LDA gives a bilayer of α-In2Se3-type Al2Se3 (fourfold side up) on α-In2Se3-type Al2Se3 (fourfold side down) in AbBcA BcAaB stacking (sites lettered from the bottom, anions in capitals) (remark: not checked against measurements) an interlayer distance between facing atomic planes of 3.090 angstrom, an ω_shear (rigid layers) of 15.1 cm-1 and a LB mode frequency (rigid-layer approximation) of 25.6 cm-1.
rev-vdW-DF2 predicts that MgCl2 on ZrS2 (antiparallel heterobilayer, AbC AcB stacking) (sites lettered from the bottom, anions in capitals, strained to a common lattice) (remark: not checked against measurements) has an interlayer distance between facing atomic planes of 3.042 angstrom, an electrostatic potential of the top vacuum region relative to the bottom one of 95.9 mV, an ω_shear (rigid layers) of 20.1 cm-1 and a LB mode frequency (rigid-layer approximation) of 42.1 cm-1.
rev-vdW-DF2 gives a bilayer of H-WSTe (Te-W-S from the bottom) on H-WSTe (S-W-Te from the bottom) in AbA BcB stacking (sites lettered from the bottom, anions in capitals) (remark: not checked against measurements; sensitive to the choice of valence shells) an interlayer distance between facing atomic planes of 3.607 angstrom.